r2SCAN+rVV10 run on polar orthorhombic (Pca21) ZrO2 with Al on 6.25% of the cation sites and compensating vacancies on 1.56% of the O sites, (001) film at -1% biaxial strain, one quasi-random Zr30Al2O63 cell, uniform polarization reversal with oxygen crossing the cation planes, through Pbcm (remark: not checked against measurements) finished: switching barrier Eb = 121.2 meV per formula unit, reaction energy of polarization switching, E_final − E_initial, without dopant rearrangement = 17.0 meV per formula unit, spontaneous polarization Ps (half the switched charge along c) = 72.1 μC/cm2